Q: What does PBEsol ΔSCF on r2SCAN+rVV10 geometries give for an O atom (in C3H7O; bonded to C, and to 3 Ru of the surface) of reacted acetone (turned into C3H7O (with H from the slab, on Ru)) on (0001) surface of ruthenium with every fcc hollow occupied by one hydrogen atom (0.99 nm⁻² coverage) (remark: other products may be lower)?
A: The core-level O 1s binding energy (from the Fermi level, calibrated to one measured line) is 531.45 eV.

Task: estimate the HSE06 on r2SCAN geometries result for an In atom (with a share of the trapped electrons; neighbours O at 2.20, 2.26, 2.30 and 2.33 Å; nearest metal Zn at 2.67 Å; 1.78 Å from the defect) at an O vacancy holding one H (charge -1; as H on metal; the missing O was bonded to 1 In, 1 Ga and 1 Zn; nearest metals In at 1.8 Å, Zn at 1.9 Å, Ga at 2.1 Å, In at 2.7 Å and In at 3.5 Å) in amorphous-phase InGaZnO4 (remark: such values missed their lab check, which had only other elements; a learned potential made the glass; it may ionize in a larger cell; metals trap two of the electrons, and in HSE06 such forms are almost never as stable as charge +1).
Answer: quadrupole coupling C_Q of ¹¹⁵In -306 MHz and field-gradient asymmetry η 0.29

Q: What does HSE06-D3(BJ)//r2SCAN+rVV10 give for the reaction Hf* + SiF4(g) → [1 Si in Hf's place]* + HfF4(g) at a top Hf atom (originally bonded to 5 O) on clean amorphous HfO2 surface (periodic surface cell, 1.19 nm² in area) (remark: not checked against measurements; one patch of a glass that a learned potential made)?
A: The reaction energy of the conversion is 1.17 eV.

Task: estimate the RPBE//r2SCAN+rVV10 result for the reaction SiH2(g) → SiH2* (addition to dangling bonds; the Si atom bridges the two sites) at two neighbouring atoms of a step's edge (bare Si and bare Si) on stepped Si(001)-(2×1) with nonrebonded SB steps, H-terminated except at the reaction site (slab model with a 4.73 nm² lateral cell) (remark: r2SCAN+rVV10 missed its lab check on barriers; a barrierless path may exist; a spin crossing wasn't calculated; a structure isn't fully relaxed).
Answer: transition-state energy (relative to the separated reactants) -1.97 eV

Q: What does transition-state theory on HSE06-D3(BJ)//r2SCAN+rVV10 give for the reaction [CHO2]* + MoCl5 → Cl* + [CHO2]MoCl4 at a full inhibitor layer of HCOOH (bound by HCOOH + OH* → CHO2* + H2O; 4.1 per nm²) on a-SiO2 with an OH site density of 4.1 sites/nm² (10 Pa gas pressure, 1.45 nm² cell) (remark: not checked against measurements; an unconfirmed saddle; one patch of a glass that a learned potential made; the slab has a lower form; with estimated vibrations)?
A: The Arrhenius activation energy of the reaction from the adsorbed state (400 °C) is 1.31 eV, the log10 of the rate constant of the reaction from the adsorbed state in s⁻¹ (400 °C) is 3.4, the log10 of the reverse rate constant in s⁻¹ (400 °C) is 7.0 and the log10 of the reaction probability per collision (400 °C) is -7.5.

Task: estimate the transition-state theory on optB88-vdW//r2SCAN+rVV10 result for the reaction [C6H5N]H* + SiH3(NiPr2) → [C6H5N]SiH3* + HNiPr2 (SiH3(NiPr2) = (diisopropylamino)silane) at a full inhibitor layer of aniline (bound by aniline → C6H6N* + ½ H2; 2.6 per nm²) on clean Mo(110) (10 Pa gas pressure, 1.54 nm² cell) (remark: not checked against measurements; an unconfirmed saddle; with estimated vibrations).
Answer: log10 of the rate constant of the reaction from the adsorbed state in s⁻¹ (250 °C) -5.0

Task: estimate the rev-vdW-DF2//r2SCAN+rVV10 result for the reaction HfCp(NMe2)3 → C11H22HfN3* + H* (by C-H scission; HfCp(NMe2)3 = (cyclopentadienyl)tris(dimethylamido)hafnium) at a full inhibitor layer of benzenethiol (bound by PhSH → C6H5* + S* + ½ H2; 2.0 per nm²) on bare W(110) (1.48 nm² cell) (remark: not checked against measurements).
Answer: transition-state energy (relative to the separated reactants) -0.18 eV, activation barrier (from the adsorbed state) 0.71 eV and shift of the transition-state energy by the inhibitor (inhibited less uninhibited surface, each at its best site) 2.49 eV